{"compound": "adsorbate-free α-Al₂O₃(11̄02)", "system": "etch step CH3Cl(g) → CH3 (on 1 O) + Cl (on 1 Al) (CH3Cl breaking its C-Cl bond), 1.22 nm² cell", "method": "r2SCAN+rVV10", "Cl-C distance at the transition state (a bond that the reaction breaks) [Å]": 2.36, "lower bound on the transition state's imaginary frequency [cm-1]": 504}
{"compound": "bare Ge(111), with adatoms and rest atoms (2×2)", "system": "etch step CH3Cl(g) → CH3 (on 1 Ge) + Cl (on 1 Ge) (CH3Cl breaking its C-Cl bond), 1.66 nm² cell", "method": "r2SCAN+rVV10", "Cl-C distance at the transition state (a bond that the reaction breaks) [Å]": 2.19, "lower bound on the transition state's imaginary frequency [cm-1]": 432}
{"compound": "clean 4H-SiC(112̄0)", "system": "etch step CCl4(g) → CCl3 (on 1 Si) + Cl (on 1 Si), where the CCl3 is held only through its Cl, with no bond from its C to the surface (CCl4 breaking its C-Cl bond), 1.07 nm² cell", "method": "r2SCAN+rVV10", "Cl-C distance at the transition state (a bond that the reaction breaks) [Å]": 2.28, "lower bound on the transition state's imaginary frequency [cm-1]": 262}